First-principles data

Crystal; Case; Method; Remark; Result
pristine hexagonal La2O3(0001); "S atom (in C2H5S; bonded to C, and to 3 La of the surface) of reacted EtSH (split into C2H5S (on La) and H (on O)), coverage 0.83 per nm²"; r2SCAN+rVV10; other products may be lower; "d_S-C 1.83 Å; shortest S–La bond length to the surface 3.09 Å; d_max(S–La_surf) 3.15 Å; vertical distance above the highest heavy atom of the adsorbate-free surface 1.5 Å"
fluorinated bixbyite-type Y2O3(111) with 3.1 F atoms/nm² in bridge sites; "S atom (in C2H5S; bonded to C, and to 3 Y of the surface) of reacted EtSH (split into C2H5S (on Y) and H (on O)), coverage 0.52 per nm²"; r2SCAN+rVV10; other products may be lower; "d_S-C 1.83 Å; shortest S–Y bond length to the surface 2.94 Å; d_max(S–Y_surf) 2.98 Å; vertical distance above the highest heavy atom of the adsorbate-free surface 0.5 Å"